Computed values

Within scalar-relativistic r²SCAN, an isolated pair of neutral I and Lu atoms (lowest electronic state found, head-on collision, by centre-of-mass energy) (remark: not checked against measurements) is found to have a distance of closest approach (at 1000 eV) of 0.739 Å and a distance of closest approach (at 3000 eV) of 0.546 Å.
Within scalar-relativistic MP2, a single gas-phase pair of neutral Pd atoms (lowest state found, impact parameter b = 0, vs. E_cm) (remark: not checked against measurements) is found to have a distance of closest approach (at 1000 eV) of 0.699 Å and a distance of closest approach (at 3000 eV) of 0.502 Å.
Within scalar-relativistic Hartree-Fock, a pair of neutral P and La atoms in vacuum (lowest state found, impact parameter b = 0, vs. E_cm) (remark: not checked against measurements) is found to have a distance of closest approach (at 1000 eV) of 0.575 Å and a distance of closest approach (at 3000 eV) of 0.3878 Å.
a pair of neutral Br and La atoms in vacuum (lowest state found, impact parameter b = 0, vs. E_cm) was studied in scalar-relativistic Hartree-Fock (remark: not checked against measurements), where its distance of closest approach (at 1 eV) equals 2.101 Å, its distance of closest approach (at 3 eV) equals 2.017 Å, its distance of closest approach (at 10 eV) equals 1.829 Å, its distance of closest approach (at 30 eV) equals 1.575 Å, its distance of closest approach (at 100 eV) equals 1.250 Å and its distance of closest approach (at 300 eV) equals 0.952 Å.
Within scalar-relativistic ωB97M-V, a pair of neutral Sr and Hg atoms in vacuum (lowest state found, impact parameter b = 0, vs. E_cm) (remark: not checked against measurements) is found to have a distance of closest approach (at 1000 eV) of 0.724 Å and a distance of closest approach (at 3000 eV) of 0.526 Å.
Within scalar-relativistic LDA, a pair of neutral Be and Lu atoms in vacuum (lowest state found, impact parameter b = 0, vs. E_cm) (remark: not checked against measurements) is found to have a distance of closest approach (at 1 eV) of 1.855 Å, a distance of closest approach (at 3 eV) of 1.650 Å, a distance of closest approach (at 10 eV) of 1.308 Å, a distance of closest approach (at 30 eV) of 1.046 Å, a distance of closest approach (at 100 eV) of 0.788 Å and a distance of closest approach (at 300 eV) of 0.570 Å.
a pair of neutral Sr and Tl atoms in vacuum (lowest state found, impact parameter b = 0, vs. E_cm) was studied in scalar-relativistic LDA (remark: not checked against measurements), where its distance of closest approach (at 300 eV) equals 0.977 Å, its distance of closest approach (at 1000 eV) equals 0.728 Å and its distance of closest approach (at 3000 eV) equals 0.528 Å.
an isolated pair of neutral Ga and Hg atoms (lowest electronic state found, head-on collision, by centre-of-mass energy) was studied in scalar-relativistic PBE0 (remark: not checked against measurements), where its distance of closest approach (at 1000 eV) equals 0.677 Å and its distance of closest approach (at 3000 eV) equals 0.4994 Å.
Within scalar-relativistic MP2, a pair of neutral Ca and Lu atoms in vacuum (lowest state found, impact parameter b = 0, vs. E_cm) (remark: not checked against measurements; less sure, as one determinant describes the pair poorly) is found to have a distance of closest approach (at 3 eV) of 2.184 Å.
a pair of neutral S and Ru atoms in vacuum (lowest state found, impact parameter b = 0, vs. E_cm) was studied in scalar-relativistic ωB97M-V (remark: not checked against measurements), where its distance of closest approach (at 1 eV) equals 1.613 Å, its distance of closest approach (at 3 eV) equals 1.551 Å, its distance of closest approach (at 10 eV) equals 1.418 Å, its distance of closest approach (at 30 eV) equals 1.238 Å, its distance of closest approach (at 100 eV) equals 1.002 Å and its distance of closest approach (at 300 eV) equals 0.784 Å.
a pair of neutral Mn and As atoms in vacuum (lowest state found, impact parameter b = 0, vs. E_cm) was studied in scalar-relativistic Hartree-Fock (remark: not checked against measurements), where its distance of closest approach (at 1000 eV) equals 0.545 Å and its distance of closest approach (at 3000 eV) equals 0.3844 Å.
a pair of neutral Sb and Au atoms in vacuum (lowest state found, impact parameter b = 0, vs. E_cm) was studied in scalar-relativistic Hartree-Fock (remark: not checked against measurements), where its distance of closest approach (at 1 eV) equals 2.144 Å, its distance of closest approach (at 3 eV) equals 2.009 Å, its distance of closest approach (at 10 eV) equals 1.793 Å, its distance of closest approach (at 30 eV) equals 1.558 Å, its distance of closest approach (at 100 eV) equals 1.284 Å and its distance of closest approach (at 300 eV) equals 1.027 Å.